Ti8C3P2N3 (P-3m1) | DFT-r2SCAN | N 2p PDOS per atom integrated over occupied states 4.2 | normalized first moment of the occupied N 2p projected density of states about E_F -5.33 eV
Sc2InN (P63/mmc) | DFT-r2SCAN | Sc 3d PDOS per atom integrated over occupied states 1.6 | normalized first moment of the occupied Sc 3d projected density of states about E_F -2.33 eV | In 5s PDOS per atom integrated over occupied states 1.2 | normalized first moment of the occupied In 5s projected density of states about E_F -5.19 eV | In 5p PDOS per atom integrated over occupied states 2.3 | normalized first moment of the occupied In 5p projected density of states about E_F -2.24 eV
Fr2RbAsF6 (Fm-3m) | DFT-r2SCAN | F 2p PDOS per atom integrated over occupied states 5.7 | centroid of the occupied F 2p PDOS (E_VBM = 0) -3.54 eV
Rb2PbThSe4 (P2/m) | r2SCAN+rVV10 | Th 5f PDOS per atom integrated over occupied states 0.6 | centroid of the occupied Th 5f PDOS (E_VBM = 0) -1.25 eV | Se 4p PDOS per atom integrated over occupied states 4.8 | centroid of the occupied Se 4p PDOS (E_VBM = 0) -1.74 eV
Ag3ReBr2F6 (C2/m) | DFT-r2SCAN | Ag 4d PDOS per atom integrated over occupied states 9.9 | centroid of the occupied Ag 4d PDOS (E_VBM = 0) -2.34 eV | Re 5d PDOS per atom integrated over occupied states 4.0 | centroid of the occupied Re 5d PDOS (E_VBM = 0) -5.09 eV | Br 4p PDOS per atom integrated over occupied states 5.5 | centroid of the occupied Br 4p PDOS (E_VBM = 0) -2.88 eV
LaFe6Al6 (Immm) | DFT-r2SCAN | La 5d PDOS per atom integrated over occupied states 2.8 | normalized first moment of the occupied La 5d projected density of states about E_F -2.50 eV | La 4f PDOS per atom integrated over occupied states 0.2 | normalized first moment of the occupied La 4f projected density of states about E_F -1.66 eV | Fe 3d PDOS per atom integrated over occupied states 6.8 | normalized first moment of the occupied Fe 3d projected density of states about E_F -2.40 eV
tetralithium diphosphate (Li4P2O7) (P21/c) | DFT-r2SCAN | P 3p PDOS per atom integrated over occupied states 1.1 | centroid of the occupied P 3p PDOS (E_VBM = 0) -4.66 eV | O 2p PDOS per atom integrated over occupied states 5.1 | centroid of the occupied O 2p PDOS (E_VBM = 0) -2.33 eV
La6CoNiIn2 (P-1) | DFT-r2SCAN | Ni 3d PDOS per atom integrated over occupied states 8.8 | normalized first moment of the occupied Ni 3d projected density of states about E_F -2.78 eV | In 5s PDOS per atom integrated over occupied states 1.3 | normalized first moment of the occupied In 5s projected density of states about E_F -4.87 eV | In 5p PDOS per atom integrated over occupied states 2.4 | normalized first moment of the occupied In 5p projected density of states about E_F -0.83 eV
Ca3GaN (Pm-3m) | DFT-r2SCAN | Ga 4s PDOS per atom integrated over occupied states 1.7 | normalized first moment of the occupied Ga 4s projected density of states about E_F -5.68 eV | Ga 4p PDOS per atom integrated over occupied states 3.1 | normalized first moment of the occupied Ga 4p projected density of states about E_F -0.79 eV | N 2p PDOS per atom integrated over occupied states 4.9 | normalized first moment of the occupied N 2p projected density of states about E_F -1.69 eV
SrCaPtAg (Amm2) | DFT-r2SCAN | Pt 5d PDOS per atom integrated over occupied states 9.5 | normalized first moment of the occupied Pt 5d projected density of states about E_F -2.58 eV | Ag 4d PDOS per atom integrated over occupied states 9.9 | normalized first moment of the occupied Ag 4d projected density of states about E_F -5.29 eV
YPd8 (I4/mmm) | DFT-r2SCAN | Y 4d PDOS per atom integrated over occupied states 1.9 | normalized first moment of the occupied Y 4d projected density of states about E_F -2.78 eV | Pd 4d PDOS per atom integrated over occupied states 9.3 | normalized first moment of the occupied Pd 4d projected density of states about E_F -2.41 eV
FeCo (P21/m) | DFT-r2SCAN | Fe 3d PDOS per atom integrated over occupied states 6.7 | normalized first moment of the occupied Fe 3d projected density of states about E_F -3.16 eV | Co 3d PDOS per atom integrated over occupied states 7.7 | normalized first moment of the occupied Co 3d projected density of states about E_F -2.97 eV
Ba2Ag2In (C2/m) | DFT-r2SCAN | In 5p PDOS per atom integrated over occupied states 2.8 | normalized first moment of the occupied In 5p projected density of states about E_F -1.80 eV
SrCaMgSbAs (Cmc21) | r2SCAN+rVV10 | Sb 5s PDOS per atom integrated over occupied states 1.8 | centroid of the occupied Sb 5s PDOS (E_VBM = 0) -8.48 eV | Sb 5p PDOS per atom integrated over occupied states 4.9 | centroid of the occupied Sb 5p PDOS (E_VBM = 0) -1.51 eV | As 4s PDOS per atom integrated over occupied states 1.8 | centroid of the occupied As 4s PDOS (E_VBM = 0) -9.94 eV
Ti4Co5Ga (P4/mmm) | DFT-r2SCAN | Ti 3d PDOS per atom integrated over occupied states 2.9 | normalized first moment of the occupied Ti 3d projected density of states about E_F -2.41 eV | Co 3d PDOS per atom integrated over occupied states 7.8 | normalized first moment of the occupied Co 3d projected density of states about E_F -2.48 eV | Ga 4s PDOS per atom integrated over occupied states 1.2 | normalized first moment of the occupied Ga 4s projected density of states about E_F -7.40 eV
Zr6RhAu5 (C2/m) | DFT-r2SCAN | Zr 4d PDOS per atom integrated over occupied states 3.1 | normalized first moment of the occupied Zr 4d projected density of states about E_F -2.29 eV | Rh 4d PDOS per atom integrated over occupied states 8.3 | normalized first moment of the occupied Rh 4d projected density of states about E_F -2.81 eV | Au 5d PDOS per atom integrated over occupied states 9.5 | normalized first moment of the occupied Au 5d projected density of states about E_F -5.35 eV